Simulation summary

r²SCAN+rVV10 gives Ir2Ac4S (space group No. 166) a plasmonic quality factor −ε1/ε2 at 633 nm of 0.17, a solar absorptance of an opaque sample of 51 %, a daylight transmittance of a 10 nm film of 47 %, a spectral extent of optical hyperbolicity of 0.00 eV and a ⟨ε2^inter⟩ (800–2500 nm) of 35.